Simulation summary

Calculations on Zn₂₁NiIn₂Te₂₄ (010) (Pm, no. 6) with r2SCAN meta-GGA (remark: on the second side of (010), next to Ni and Zn, at a higher saddle than the lowest, with the bond at 1.27 Å) yield an ETS for H₂ dissociation in r2SCAN of 0.85 eV.
Calculations on LuV₁₇B₃₆ (P6/mmm, no. 191) with r2SCAN meta-GGA yield a theoretical VBM–CBM gap of 0.00 eV.
With r2SCAN meta-GGA, we obtain for CsScHf₃N₅ (R3m, no. 160) a ρ of 9.49 g/cm3, an energy above the lowest-energy combination of other phases of 54 meV per atom, a cohesive energy of the solid of 6.47 eV atom⁻¹ and a density of states at the Fermi level of 0.14 per eV per atom.
With r2SCAN+rVV10, we obtain for ordered Hg₀.₂Zn₀.₈Te₀.₂Se₀.₈ (Imm2, no. 44) a hydrogenic donor binding energy of 9.3 meV, an effective donor Bohr radius aD of 64.6 Å and an effective static dielectric constant seen by a point charge of 12.0.